First-principles data

polar o-HfO2 with 3.12% of the cations replaced by Sr and 1.56% of the O sites left vacant as compensation, fully relaxed, single Hf31SrO63 SQS / hybrid DFT (HSE06) (remark: not checked against measurements) / ε_∞ (mean) 4.37
monoclinic (P21/c) ZrO2 with Ga on 3.12% of the cation sites, Sc on 3.12% of the cation sites and compensating vacancies on 1.56% of the O sites, stress-free, one quasi-random Zr30GaScO63 cell / DFT (PBEsol) (remark: not checked against measurements) / ε_∞ (mean) 5.25
polar orthorhombic HfO2 whose cation sites are 12.5% Al and 6.25% Ge, with 3.12% of the O sites vacant to compensate, fully relaxed, single Hf26Al4Ge2O62 SQS / DFT (PBEsol) (remark: not checked against measurements; the polar phase is strongly distorted; the cell is held, and may deform if free) / ε_∞ (mean) 4.87
polar o-HfO2 with 12.5% of the cations replaced by Nd and 3.12% of the O sites left vacant as compensation, fully relaxed, single Hf28Nd4O62 SQS / hybrid DFT (HSE06) (remark: not checked against measurements; the polar phase is strongly distorted) / ε_∞ (mean) 4.34
tetragonal HfO2 in P42/nmc with non-compensating O vacancies at 1.56% of the O sites, in its most stable orientation for a coherent match to the (111) plane of the polar polymorph under +2% biaxial strain, Hf32O63 supercell / r2SCAN+rVV10 (remark: not checked against measurements; the tetragonal cell is distorted, and is tetragonal only on average) / ε_∞ (mean) 4.84
tetragonal P42/nmc ZrO2 with Si substituting 6.25% of the cations, in-plane lattice fixed to the polar phase's (001) plane at +2% biaxial strain, most stable orientation of this phase, one Zr30Si2O64 special quasirandom structure / DFT (LDA) (remark: not checked against measurements; the tetragonal cell is distorted, and is tetragonal only on average) / ε_∞ (mean) 5.28
lanthanum–gadolinium co-doped tetragonal Hf0.5Zr0.5O2 (P42/nmc), on 3.12% and 3.12% of cation sites respectively, with 1.56% of O sites vacant as compensation, fully relaxed, single Hf15Zr15LaGdO63 SQS / hybrid DFT (HSE06) (remark: not checked against measurements; the tetragonal cell is distorted, and is tetragonal only on average; the cell is held, and may deform if free) / ε_∞ (mean) 4.52
indium-doped tetragonal Hf0.5Zr0.5O2 (space group P42/nmc) with In on 18.8% of its cation sites and compensating vacancies on 4.69% of its O sites, fully relaxed, single Hf13Zr13In6O61 SQS / hybrid DFT (HSE06) (remark: not checked against measurements; the tetragonal cell is distorted, and is tetragonal only on average; nearer to cubic than to tetragonal) / ε_∞ (mean) 4.48
tetragonal (P42/nmc) Hf0.5Zr0.5O2 with Ba on 3.12% of the cation sites and compensating vacancies on 1.56% of the O sites, stress-free, one quasi-random Zr16Hf15BaO63 cell / DFT (r2SCAN) (remark: not checked against measurements; the tetragonal cell is distorted, and is tetragonal only on average) / ε_∞ (mean) 4.88
Pca2₁ ZrO2 with Al on 6.25% and W on 3.12% of the cation sites, fully relaxed, single Zr29Al2WO64 SQS / DFT (LDA) (remark: not checked against measurements) / ε_∞ (mean) 5.48
tetragonal (P42/nmc) ZrO2 with Ge on 3.12% of the cation sites and uncompensated vacancies on 3.12% of the O sites, stress-free, one quasi-random Zr31GeO62 cell / r2SCAN+rVV10 (remark: not checked against measurements) / ε_∞ (mean) 5.47
polar orthorhombic (Pca21) Hf0.5Zr0.5O2 with Nd on 12.5% of the cation sites and compensating vacancies on 3.12% of the O sites, stress-free, one quasi-random Hf14Zr14Nd4O62 cell / DFT (PBEsol) (remark: not checked against measurements) / ε_∞ (mean) 5.19
polar o-ZrO2 with 9.38% of the cations replaced by Pb and 4.69% of the O sites left vacant as compensation, fully relaxed, single Zr29Pb3O61 SQS / DFT (LDA) (remark: not checked against measurements) / ε_∞ (mean) 5.69
tetragonal P42/nmc ZrO2 with Sn substituting 18.8% of the cations, fully relaxed, single Zr26Sn6O64 SQS / DFT (LDA) (remark: not checked against measurements) / ε_∞ (mean) 5.46
polar o-Hf0.5Zr0.5O2 with 12.5% of the cations replaced by B and 3.12% of the O sites left vacant as compensation, fully relaxed, single Hf14Zr14B4O62 SQS / DFT (PBEsol) (remark: not checked against measurements) / ε_∞ (mean) 4.92
tetragonal (P42/nmc) ZrO2 with Y on 12.5% of the cation sites and Ta on 12.5% of the cation sites, stress-free, one quasi-random Zr24Y4Ta4O64 cell / hybrid DFT (HSE06) (remark: not checked against measurements) / ε_∞ (mean) 4.65
tetragonal polymorph of ZrO2 (P42/nmc) with 12.5% of its cation sites taken by Al and 6.25% by Mo, fully relaxed, single Zr26Al4Mo2O64 SQS / r2SCAN+rVV10 (remark: not checked against measurements; the tetragonal cell is distorted, and is tetragonal only on average) / ε_∞ (mean) 5.01
ZrO2 in the tetragonal P42/nmc structure with Y replacing 6.25% of the cations and F replacing 3.12% of the anions, fully relaxed, single Zr30Y2O62F2 SQS / DFT (r2SCAN) (remark: not checked against measurements) / ε_∞ (mean) 4.94
polar orthorhombic Hf0.5Zr0.5O2 whose cation sites are 3.12% La and 3.12% Sc, with 1.56% of the O sites vacant to compensate, fully relaxed, single Hf15Zr15LaScO63 SQS / hybrid DFT (HSE06) (remark: not checked against measurements) / ε_∞ (mean) 4.52
tetragonal (P42/nmc) ZrO2 with Sr on 6.25% of the cation sites and compensating vacancies on 3.12% of the O sites, clamped to the polar phase's (001) plane at -2% biaxial strain, in its own lowest orientation, one quasi-random Zr30Sr2O62 cell / DFT (LDA) (remark: not checked against measurements) / ε_∞ (mean) 5.45
magnesium-doped tetragonal HfO2 (space group P42/nmc) with Mg on 3.12% of its cation sites and compensating vacancies on 1.56% of its O sites, in-plane lattice fixed to the polar phase's (111) plane at 0% biaxial strain, most stable orientation of this phase, one Hf31MgO63 special quasirandom structure / DFT (LDA) (remark: not checked against measurements; the tetragonal cell is distorted, and is tetragonal only on average) / ε_∞ (mean) 5.09
P21/c Hf0.5Zr0.5O2 with 12.5% of the cations replaced by La, charge-balanced by O vacancies at 3.12% site concentration, fully relaxed, single Hf14Zr14La4O62 SQS / r2SCAN+rVV10 (remark: not checked against measurements) / ε_∞ (mean) 4.65
tetragonal polymorph of ZrO2 (P42/nmc) with 6.25% of its cation sites taken by Ba and 6.25% by W, fully relaxed, single Zr28Ba2W2O64 SQS / DFT (r2SCAN) (remark: not checked against measurements; the tetragonal cell is distorted, and is tetragonal only on average) / ε_∞ (mean) 5.05
magnesium-doped tetragonal Hf0.5Zr0.5O2 (space group P42/nmc) with Mg on 6.25% of its cation sites and compensating vacancies on 3.12% of its O sites, in-plane lattice fixed to the polar phase's (111) plane at 0% biaxial strain, most stable orientation of this phase, one Hf15Zr15Mg2O62 special quasirandom structure / DFT (r2SCAN) (remark: not checked against measurements; the tetragonal cell is distorted, and is tetragonal only on average) / ε_∞ (mean) 4.75
monoclinic (P21/c) HfO2 with Si on 12.5% of the cation sites, with the dopants filling adjacent cation planes in turn, normal to the polar phase's b axis, stress-free, Hf28Si4O64 cell / DFT (r2SCAN) (remark: not checked against measurements; the monoclinic phase is strongly distorted) / ε_∞ (mean) 4.41
tetragonal polymorph of ZrO2 (P42/nmc) with 9.38% of its cation sites taken by Sc and 9.38% by V, fully relaxed, single Zr26Sc3V3O64 SQS / DFT (LDA) (remark: not checked against measurements; the cell is held, and may deform if free) / ε_∞ (mean) 5.75
Pca2₁ HfO2 with La on 12.5% and W on 6.25% of the cation sites, fully relaxed, single Hf26La4W2O64 SQS / DFT (r2SCAN) (remark: not checked against measurements) / ε_∞ (mean) 4.77
P21/c ZrO2 co-doped with 6.25% Gd and 3.12% Si on the cation sublattice, charge-compensated by vacancies on 1.56% of O sites, fully relaxed, single Zr29Gd2SiO63 SQS / hybrid DFT (HSE06) (remark: not checked against measurements) / ε_∞ (mean) 4.39
P21/c ZrO2 with 12.5% of the cations replaced by La, charge-balanced by O vacancies at 3.12% site concentration, fully relaxed, single Zr28La4O62 SQS / r2SCAN+rVV10 (remark: not checked against measurements) / ε_∞ (mean) 4.78
Pca2₁ HfO2 with La on 12.5% and Ta on 12.5% of the cation sites, fully relaxed, single Hf24La4Ta4O64 SQS / DFT (LDA) (remark: not checked against measurements) / ε_∞ (mean) 5.30
tetragonal (P42/nmc) HfO2 with Ti on 6.25% of the cation sites, clamped to the polar phase's (001) plane at 0% biaxial strain, in its own lowest orientation, one quasi-random Hf30Ti2O64 cell / r2SCAN+rVV10 (remark: not checked against measurements; the tetragonal cell is distorted, and is tetragonal only on average) / ε_∞ (mean) 4.80
monoclinic ZrO2, space group P21/c, with Ti substituted on 6.25% of the cation sublattice, fully relaxed, single Zr30Ti2O64 SQS / DFT (LDA) (remark: not checked against measurements) / ε_∞ (mean) 5.43